Crystal & Space group & System & Theory & Remark & Result \\
\hline
Ga$_5$Te$_6$ & C2/m, No. 12 & - & HSE12s & - & calculated bandgap energy 0.00 eV \\
Nb2W2CN2 & C2 & C2 order & PET-MAD-S 1.6 (machine-learned potential) & - & transverse sound velocity v$_t$ of the polycrystalline aggregate 3.035 km/s; θ$_D$^el 447.2 K \\
Tl$_2$HCl & P4/mmm, No. 123 & - & rVV10 & - & directionally averaged hole effective mass (harmonic mean) 0.326 m₀; G$_{Hill}$ 7.77 GPa; polycrystalline Young's modulus (Hill) 21.04 GPa; c$_{11}$ 34.57 GPa; c$_{12}$ 30.33 GPa \\
Y$_3$MnAl$_3$SiGe & P-6, No. 174 & antiferromagnetic order between adjacent (10-10) planes & HISS & - & magnetic moment 0.00 μ_B/atom \\
PuPt & R-3m, No. 166 & - & LDA (VWN) & not the ground state & electronic DOS in a window of about ±0.2 eV centered on the Fermi energy 2.352 states/eV per atom; Fermi-surface average of v$_F$ 2.417 10⁵ m/s; spin polarization near E$_F$ 35.32 %; highest spin moment of any atom 3.804 μ_B \\
LuGaH$_4$F$_2$ & I4/mmm, No. 139 & - & vdW-DF & - & volume 15.3 Å^3/atom \\
Ti4C5 & I4/m & on the lattice of Ti4N5 & PBEsol & - & calculated bandgap energy 0.00 eV \\
tetragonal zircon BiVO$_4$ & - & - & PET-MAD-S 1.6 (machine-learned potential) & - & G$_{Hill}$ 36.68 GPa; polycrystalline Young's modulus (Hill) 99.41 GPa; c$_{11}$ 194.4 GPa; c$_{12}$ 45.26 GPa; c$_{13}$ 77.37 GPa; c$_{33}$ 264.1 GPa \\